DFT results

Formula	Space group	Functional	Lowest optical phonon at the zone centre (negative if imaginary) [cm⁻¹]
Ag2CuMo2	I4mm, #107	r²SCAN	78.10